Compound; Theory; Valence offset (film less substrate) [eV]; Conduction offset (film less substrate) [eV]
Fd-3m MgAl2O4(111)/Cm AlGa3N4(010) [wurtzite (11-20)] interface; r2SCAN+rVV10 with HSE06 band edges; -1.45; 2.09